Computed values

At the DD-PBE0 on HSE06 geometries level, Ga_Si–Fe_i in diamond cubic Si (charge +1, spin 2, about Cs symmetry, nucleus: Si with 4 Si at 2.35 to 2.36 Å, 4.8 Å from the atom with the most spin, mean of 2 alike) (remark: the isotropic part lacks core polarization) shows an isotropic hyperfine interaction with the ²⁹Si nucleus of -2.58 MHz and an anisotropic part b of the silicon-29 hyperfine interaction (where A∥ = a + 2b) of -1.49 MHz.
At the hybrid DFT (HSE06) level, Al_Si in alpha-quartz SiO2 (charge +1, spin 1, about C2 symmetry, nucleus: Si with 4 O at 1.59 to 1.69 Å, 1.69 Å from the atom with the most spin, mean of 2 alike) (remark: HSE06, which gave the structure, may spread the hole too far; the isotropic part lacks core polarization) shows an isotropic hyperfine interaction with the ²⁹Si nucleus of 14.2 MHz and an anisotropic part b of the silicon-29 hyperfine interaction (where A∥ = a + 2b) of 0.36 MHz.
At the hybrid DFT (HSE06) level, V_Ge–V_Si in zinc-blende Si0.5Ge0.5 (an ordered alloy, charge -3, spin 1/2, about C1 symmetry, nucleus: Si with 3 Ge at 2.41 to 2.51 Å, 4.28 Å from the atom with the most spin) (remark: sensitive to the k-mesh; rough, as it's sensitive to the k-mesh; the isotropic part lacks core polarization) shows an isotropic hyperfine interaction with the ²⁹Si nucleus of -75.0 MHz and an anisotropic part b of the silicon-29 hyperfine interaction (where A∥ = a + 2b) of -5.67 MHz.
At the DD-PBE0 on HSE06 geometries level, Si_Ga–F_i in indium gallium zinc oxide InGaZnO4 (P2/m, No. 10) (Ga and Zn ordered in rows, charge +1, spin 1/2, about C1 symmetry, nucleus: Si with 4 O at 1.64 to 1.68 Å, part of the defect, 4.23 Å from the atom with the most spin) (remark: a lower, rearranged state exists; the isotropic part lacks core polarization) shows an isotropic hyperfine interaction with the ²⁹Si nucleus of 0.30 MHz and an anisotropic part b of the silicon-29 hyperfine interaction (where A∥ = a + 2b) of -0.15 MHz.
At the PBEsol on HSE06 geometries level, interstitial N in beta-Si3N4 (P63/m) (charge 0, spin 1/2, about Cs symmetry, nucleus: Si with 4 N at 1.70 to 1.71 Å, 2.81 Å from the atom with the most spin) (remark: the isotropic part lacks core polarization) shows an isotropic hyperfine interaction with the ²⁹Si nucleus of 14.6 MHz and an anisotropic part b of the silicon-29 hyperfine interaction (where A∥ = a + 2b) of 0.40 MHz.
At the r2SCAN on HSE06 geometries level, F_O–V_Si in Si2N2O (Cmc21, No. 36) (charge -2, spin 1/2, about C1 symmetry, nucleus: Si with 3 N at 1.63 to 1.79 Å and 1 O at 1.66 Å, 4.46 Å from the atom with the most spin) (remark: the isotropic part lacks core polarization) shows an isotropic hyperfine interaction with the ²⁹Si nucleus of -9.85 MHz and an anisotropic part b of the silicon-29 hyperfine interaction (where A∥ = a + 2b) of -1.47 MHz.
According to PBEsol on HSE06 geometries, V_Hf–H_i in HfSiO4 (I41/amd, No. 141) (charge 0, spin 1/2, about C1 symmetry, nucleus: Si with 4 O at 1.60 to 1.70 Å, 1.7 Å from the atom with the most spin) (remark: this charge is never the stable one; the isotropic part lacks core polarization) has an isotropic hyperfine interaction with the ²⁹Si nucleus of 28.0 MHz and an anisotropic part b of the silicon-29 hyperfine interaction (where A∥ = a + 2b) of -0.66 MHz.
According to DD-PBE0 on HSE06 geometries, Cu_Si in 4H-SiC (4H polytype, charge +1, spin 1, on the hexagonal site of Si, about C1 symmetry, nucleus: Si with 4 C at 1.87 to 1.89 Å, 1.87 Å from the atom with the most spin) (remark: the isotropic part lacks core polarization) has an isotropic hyperfine interaction with the ²⁹Si nucleus of 7.87 MHz and an anisotropic part b of the silicon-29 hyperfine interaction (where A∥ = a + 2b) of -0.39 MHz.